1. α-quartz SiO2 [P3221], interstitial Ag, in its lowest form at each charge: r2SCAN (remark: the supercell may bias an open shell's anisotropy; not checked against measurements) dE_f/dε_∥ ((001) biaxial strain, tension positive, charge state +2, EF = E_VBM) -54 meV/%, rate of change of the formation energy with uniaxial-stress tensile strain along [100], q = +2, Fermi energy at the valence band edge, lowest value over orientations -44 meV/%, upper limit over orientations of the formation energy vs. tensile strain slope, uniaxial stress along [100], charge +2, Fermi energy at the valence band edge 19 meV/%
2. gaseous In(AsH3), name: (arsine)indium: CCSD(T)//ωB97X-D3(BJ) (remark: not checked against measurements) vertical IP 5.30 eV, ionization energy (adiabatic) 5.21 eV, VEA 0.34 eV, adiabatic electron affinity Eea 0.44 eV, E(neutral) − E(anion) at the anion's equilibrium geometry 0.45 eV
3. the reaction NH2NH* → NHNH* + H* on Ru(10-11): optB88-vdW//rev-vdW-DF2 (remark: the same calculation in rev-vdW-DF2 missed its lab check) ETS − EIS, with the adsorbed reactant as initial state 0.82 eV
4. Zn_Mo defect in a free-standing 2H-MoSe2 monolayer: rev-vdW-DF2 (remark: a lower bound, as the guest's own compounds aren't counted; not checked against measurements) neutral defect formation energy under Mo-rich conditions, with μ_Zn referenced to hcp Zn 4.51 eV, neutral defect formation energy under Se-rich conditions, with μ_Zn referenced to hcp Zn 2.66 eV
5. gaseous W(OMe)2, name: dimethoxotungsten: CCSD(T)//ωB97X-D3(BJ) (remark: not checked against measurements; the ion is at best metastable) E(neutral) − E(anion) at the anion's equilibrium geometry 0.93 eV
6. gaseous Sc(MeCp), name: (methylcyclopentadienyl)scandium: B2GP-PLYP-D3(BJ)//ωB97X-D3(BJ) (remark: the singlet is spin-contaminated, so the true gap is probably about twice this) singlet–triplet electronic energy gap (ES − ET) 0.14 eV
7. H2SO4-mediated Si–O bond scission in the SiO2 model cluster Si(OH)F2-OSiH3 in water, 3 additional explicit water molecules, 1 M preassociated etchant, associative pathway: ωB97M-V/SMD//B3LYP-D4 (remark: this method missed its lab check) E_elec(PC) rel. to isolated reactants -16.4 kJ/mol
8. ordered Ga0.125Al0.875N [Cm], cobalt substitutional on gallium, chemically ordered alloy: r2SCAN (remark: this charge state isn't settled) minimum Co–N interatomic distance in charge state +1 1.90 Å, Δr(Co) from the lattice site, q = +1 0.01 Å